Q: What does r2SCAN+rVV10 give for P63/mmc Ti(0001) on P63/mmc SrIn2P2(0001)?
A: The shortest nearest-neighbour distance across the interface is 2.61 Å and the interface dipole potential step ΔV is 0.345 eV.

Task: estimate the r2SCAN+rVV10 result for cubic ScSe(100) deposited on SiO$_{2}$(001) [I$\bar{4}$2d].
Answer: shortest nearest-neighbour distance across the interface 1.87 Å and interface dipole potential step ΔV -3.57 eV

Q: What does r2SCAN+rVV10 give for hexagonal TaB$_{2}$(10$\bar{1}$1) deposited on cubic Y$_{2}$O$_{3}$(110)?
A: The shortest nearest-neighbour distance across the interface is 1.46 Å and the interface dipole potential step ΔV is 2.26 eV.

Task: estimate the r2SCAN+rVV10 result for fcc Ag(111) deposited on wurtz-kesterite Ag$_{2}$ZnSiS$_{4}$(010).
Answer: shortest nearest-neighbour distance across the interface 2.53 Å and interface dipole potential step ΔV -0.553 eV

Task: estimate the r2SCAN+rVV10 result for cubic V$_{3}$Si(100) deposited on orthorhombic Ba$_{5}$Sb$_{4}$(100).
Answer: shortest nearest-neighbour distance across the interface 2.73 Å and interface dipole potential step ΔV 0.259 eV

Task: estimate the r2SCAN+rVV10 result for TiSi$_{2}$(010) [Fddd] deposited on orthorhombic ScAlO$_{3}$(110).
Answer: shortest nearest-neighbour distance across the interface 1.95 Å and interface dipole potential step ΔV 0.643 eV

Q: What does r2SCAN+rVV10 give for orthorhombic Pd$_{3}$B(001) deposited on zinc-blende BeTe(110)?
A: The shortest nearest-neighbour distance across the interface is 2.09 Å and the interface dipole potential step ΔV is 0.273 eV.

Task: estimate the r2SCAN+rVV10 result for hexagonal TiB$_{2}$(10$\bar{1}$2) deposited on orthorhombic PdSe$_{2}$(001).
Answer: shortest nearest-neighbour distance across the interface 1.99 Å and interface dipole potential step ΔV -1.50 eV

Task: estimate the r2SCAN+rVV10 result for Imma BaAg2(112) on P212121 Ag2SiO3(011).
Answer: shortest nearest-neighbour distance across the interface 2.49 Å and interface dipole potential step ΔV -1.34 eV

Q: What does r2SCAN+rVV10 give for trigonal CaMg$_{2}$As$_{2}$(0001) deposited on cubic Si(111)?
A: The shortest nearest-neighbour distance across the interface is 2.48 Å.

Task: estimate the r2SCAN+rVV10 result for cubic HfN(100) deposited on cubic ScN(100).
Answer: shortest nearest-neighbour distance across the interface 2.16 Å and interface dipole potential step ΔV -0.929 eV

Task: estimate the r2SCAN+rVV10 result for Im-3m Na(110) on Cmc21 Zn2PN3(100).
Answer: shortest nearest-neighbour distance across the interface 2.31 Å and interface dipole potential step ΔV -0.671 eV

Task: estimate the r2SCAN+rVV10 result for cubic Ca(100) deposited on tetragonal Ca$_{3}$BN$_{3}$(110).
Answer: shortest nearest-neighbour distance across the interface 2.37 Å and interface dipole potential step ΔV 1.33 eV

Q: What does r2SCAN+rVV10 give for hexagonal WN(0001) deposited on trigonal CaMg$_{2}$Sb$_{2}$(0001), fit 2?
A: The shortest nearest-neighbour distance across the interface is 2.75 Å and the interface dipole potential step ΔV is 2.39 eV.

Task: estimate the r2SCAN+rVV10 result for orthorhombic NbB(010) deposited on orthorhombic InBr(010).
Answer: shortest nearest-neighbour distance across the interface 2.80 Å and interface dipole potential step ΔV 1.29 eV

Q: What does r2SCAN+rVV10 give for trigonal NiTe$_{2}$(0001) deposited on triclinic HfZrO$_{4}$(101) [baddeleyite (-101)]?
A: The shortest nearest-neighbour distance across the interface is 2.23 Å and the interface dipole potential step ΔV is -0.0686 eV.

Task: estimate the r2SCAN+rVV10 result for fcc Pb(110) deposited on cubic Tm$_{2}$O$_{3}$(110).
Answer: shortest nearest-neighbour distance across the interface 2.33 Å and interface dipole potential step ΔV 1.53 eV

Task: estimate the r2SCAN+rVV10 result for I4/mmm In(110) on Cmcm InI(010).
Answer: shortest nearest-neighbour distance across the interface 3.47 Å and interface dipole potential step ΔV -0.0611 eV

Q: What does r2SCAN+rVV10 give for NiAs-type RhTe(10$\bar{1}$0) deposited on hexagonal InN(11$\bar{2}$0)?
A: The shortest nearest-neighbour distance across the interface is 2.05 Å and the interface dipole potential step ΔV is 0.151 eV.

Task: estimate the r2SCAN+rVV10 result for bcc Ta(110) deposited on perovskite YScO$_{3}$(001).
Answer: shortest nearest-neighbour distance across the interface 1.99 Å and interface dipole potential step ΔV 2.04 eV

Q: What does r2SCAN+rVV10 give for Pm-3n Nb3Te(100) on Pnma Sb2S3(100)?
A: The shortest nearest-neighbour distance across the interface is 2.40 Å and the interface dipole potential step ΔV is -0.876 eV.

Q: What does r2SCAN+rVV10 give for C15 ScNi$_{2}$(100) deposited on orthorhombic InBr(010)?
A: The shortest nearest-neighbour distance across the interface is 2.46 Å and the interface dipole potential step ΔV is -0.426 eV.

Q: What does r2SCAN+rVV10 give for orthorhombic CoB(210) deposited on hexagonal WSe$_{2}$(0001)?
A: The shortest nearest-neighbour distance across the interface is 2.40 Å and the interface dipole potential step ΔV is 1.05 eV.

Q: What does r2SCAN+rVV10 give for hexagonal LiPd(10$\bar{1}$0) deposited on rhombohedral CsGeI$_{3}$(11$\bar{2}$0), fit 2?
A: The shortest nearest-neighbour distance across the interface is 2.35 Å and the interface dipole potential step ΔV is -0.0362 eV.

Task: estimate the r2SCAN+rVV10 result for hexagonal Mg(10$\bar{1}$0) deposited on HfO$_{2}$(010) [Pbca].
Answer: shortest nearest-neighbour distance across the interface 1.97 Å

Q: What does r2SCAN+rVV10 give for tetragonal WO$_{3}$(001) deposited on pyrochlore Ca$_{2}$Ta$_{2}$O$_{7}$(100)?
A: The shortest nearest-neighbour distance across the interface is 2.01 Å and the interface dipole potential step ΔV is 0.799 eV.

Q: What does r2SCAN+rVV10 give for Pm-3m CoGa(110) on F-43m BP(110)?
A: The shortest nearest-neighbour distance across the interface is 2.13 Å and the interface dipole potential step ΔV is -0.239 eV.

Q: What does r2SCAN+rVV10 give for NiAs-type RhTe(10$\bar{1}$0) deposited on cubic ZnGa$_{2}$O$_{4}$(100), fit 2?
A: The shortest nearest-neighbour distance across the interface is 2.13 Å and the interface dipole potential step ΔV is -0.958 eV.

Task: estimate the r2SCAN+rVV10 result for hexagonal NbAu$_{2}$(10$\bar{1}$0) deposited on cubic CaO(100), fit 2.
Answer: shortest nearest-neighbour distance across the interface 2.14 Å and interface dipole potential step ΔV 2.99 eV

Task: estimate the r2SCAN+rVV10 result for P63/mmc Ti2AlC(0001) on Immm LiC(112).
Answer: shortest nearest-neighbour distance across the interface 2.13 Å and interface dipole potential step ΔV 1.89 eV

Task: estimate the r2SCAN+rVV10 result for I41/amd Sn(101) on Cmce P(010).
Answer: shortest nearest-neighbour distance across the interface 3.09 Å and interface dipole potential step ΔV -0.417 eV

Q: What does r2SCAN+rVV10 give for P63/mmc Mg(10-11) on P4/nmm LaCuOS(101)?
A: The shortest nearest-neighbour distance across the interface is 2.00 Å and the interface dipole potential step ΔV is 0.589 eV.